r2SCAN+rVV10 predicts that BSb (F-43m) has a magnetic moment per atom of 0.00 Bohr magnetons per atom. AMSET without the carriers' screening of phonons (r2SCAN's bands fitted to HSE06's, with spin-orbit coupling) predicts that Sr3Hg3Sb4 (I-43d, cubic) (temperature: 300, bands: hse06, carriers: electrons, doping: 19) has a Seebeck coefficient calculated with AMSET at 300 K and an electron concentration of 10¹⁹ cm⁻³ of -215 μV K⁻¹, a (S²σ)_max (n-type, T = 300 K, AMSET) of 49.9 μW/(cm K²), an AMSET power factor at 300 K and optimal electron doping along the most favourable axis of 49.9 μW/(cm K²), an n-type power factor anisotropy at 300 K (AMSET, best-axis peak over worst-axis value at the same doping) of 1.0 and a maximum n-type thermoelectric figure of merit at 300 K for an assumed κ_L of 0.81. r²SCAN predicts that Li2PdAg2 (R-3m) has a magnetic moment per atom of 0.00 Bohr magnetons per atom. phonons alone in r2SCAN, at 300 K predicts that Mo2RuAl4B2 (I-4m2, tetragonal) has a conduction-electron mean free path at 300 K calculated with r2SCAN plus any correction for spin-orbit interaction of 10.4 nm and a ρ_ph(300 K) from r2SCAN with any SOC correction of 33.46 μΩ·cm. MPB, on r2SCAN+rVV10 with the gap of HSE06 gives MgNb2O4 (Pnnm, orthorhombic) a minimum pitch between two waveguides at 633 nm of 444 nm. r²SCAN gives Sr2ThNb2WO12 (C2/c, monoclinic) a shear elastic modulus of 33 GPa and a modulus of elasticity in tension of 87 GPa. r2SCAN+rVV10 gives Pt3InAs (P-6m2, hexagonal) a computed bandgap of 0.00 eV. AMSET without the carriers' screening of phonons (r2SCAN's bands fitted to HSE06's, with spin-orbit coupling) gives Ag3Au3Ge10P12 (C2, monoclinic) an AMSET electron drift mobility at T = 900 K of 205 cm²/(V s), a (S²σ)_max (n-type, T = 900 K, AMSET) of 63.7 μW/(cm K²), a Seebeck coefficient calculated with AMSET at 900 K and an electron concentration of 10¹⁹ cm⁻³ of -366 μV K⁻¹, a maximum n-type thermoelectric figure of merit at 900 K for an assumed κ_L of 2.47, an AMSET electron mobility along the second-best axis at 900 K of 207 cm²/(V s) and an intrinsic electron–polar-phonon scattering rate at 900 K of 26.1 per ps. HSE06 predicts that TlScSe2 (P63/mmc, hexagonal) has an E_f of -1.42 eV/atom. r2SCAN+rVV10 predicts that a (101)-oriented KTlTe surface (Pnma, orthorhombic) has a surface energy of 0.27 J m⁻². r²SCAN gives Na3IrB (P1, triclinic) a V/N of 23.4 A^3/atom. PBEsol gives Y3SnB (Pm-3m) a ρ of 5.40 g/cm^3, a decomposition energy (negative if stable) of 94 meV/atom and an electronic density of states at the Fermi level N(E_F) of 0.31 per eV per atom. G0W0@r2SCAN (with r2SCAN's spin-orbit coupling added) predicts that YNbO2(SeO3)2 (Cmce) has a computed G0W0+SOC direct band gap of 4.10 eV and a computed E_g,dir − E_g (G0W0+SOC) of 0.02 eV. When Ag2SiO3 (P212121) is measured, the density is 6.07 g/cm³ (orthorhombic). r²SCAN predicts that Ag2SiO3 (P212121, orthorhombic) has a ρ of 6.01 g/cm^3, a decomposition energy (negative if stable) of 13 meV/atom and a crystal binding energy relative to isolated atoms of 4.73 eV/atom. r2SCAN+U, with HSE06's ε∞ gives Na3CaFe2(PO4)3 (R-3c, rhombohedral) a static dielectric constant ε_0 of 10.2. strained cells' stresses (r2SCAN) predicts that CO2 (P42/mnm, tetragonal) (temperature: 300, bands: hse06, carriers: electrons, doping: 19) has a longitudinal elastic constant supplied to AMSET of 12 GPa. AMSET (on r2SCAN's bands) predicts that ZrMo2O8 (P-31c) (wavelength: 213, thickness: 1000, diameter: 30, bias: 2, gap: HSE06, bands: semilocal) has a μ_n (photodiode) of 22.6 cm²/(V s) and a photodiode hole mobility μ_h of 2.6 cm²/(V s). r2SCAN with the coupling to phonons gives SrGaSn (P-6m2, hexagonal) a linear specific heat coefficient at the r2SCAN level of 2.78 mJ/(mol K²). HSE06+D3 gives CuAlSi2P4 (I-42m, tetragonal) (remark: without LO-TO splitting) a top zone-centre optical mode of 542 cm⁻¹. r²SCAN gives Sr3Ge2O7 (I4/mmm) a ρ of 5.93 g/cm^3, a decomposition energy (negative if stable) of 76 meV/atom and a crystal binding energy relative to isolated atoms of 5.33 eV/atom. r²SCAN gives a (11-20)-oriented W2ReC3 surface (P-62c, hexagonal) a surface energy of 3.62 J m⁻². r²SCAN gives Cu2Te (C2/m, monoclinic) an incompressibility of 28 GPa. anisotropic Eliashberg theory in r2SCAN gives Cu2ZnS6 (Pnnm, orthorhombic) (spin-orbit: if heavy) a superconducting transition temperature from anisotropic Eliashberg theory in r2SCAN, including any correction for spin-orbit coupling of 0.0 K. r²SCAN gives Be3GeS5 (C2221, orthorhombic) an E_f of -0.91 eV/atom. PBEsol predicts that Nb3Be2Ge2 (Immm, orthorhombic) has a shear elastic modulus of 116 GPa and a modulus of elasticity in tension of 286 GPa. In the lab, LiInS2 (Pna21) shows a density of 3.52 g/cm³ (single crystal, as-grown, yellowish). r²SCAN gives LiInS2 (Fd-3m, cubic) a ρ of 4.11 g/cm^3, a decomposition energy (negative if stable) of 39 meV/atom and a crystal binding energy relative to isolated atoms of 3.57 eV/atom. HSE06, of the electrons alone, at long wavelengths predicts that La2CdZnTi2O9 (P21/c, monoclinic) has an index of refraction of 2.214 and a linear birefringence of 0.021. r²SCAN predicts that a (10-12)-oriented Mo2Zn3Ga surface (P63/mmc, hexagonal) has a vacuum work function of 4.48 eV. phonons alone in r2SCAN, at 300 K gives Sc2Nb2SnC3 (P63/mmc, hexagonal) a r2SCAN electron mean free path at 300 K of 8.5 nm. r²SCAN gives V5MoSi2 (P-4m2, tetragonal) a V/N of 13.1 A^3/atom. r2SCAN+DMFT at 600 K with a fixed double counting gives Mn4FeGe3N8 (P-4, tetragonal) (double counting: fixed, bands: r2scan, kelvin: 600) a sensitivity of the electrical resistivity to a factor-of-ten decrease in the assumed scattering rate of 1 %, a S²σ (paramagnetic, DMFT, T = 600 K) of 0.1 μW/(cm K²) and a paramagnetic-state electron thermal conductivity at 600 K from dynamical mean-field theory of 2.0 W/m·K. strained cells' levels (r2SCAN, without spin-orbit coupling) gives ZnGaON (Pmc21, orthorhombic) an electron deformation potential of 4.6 eV.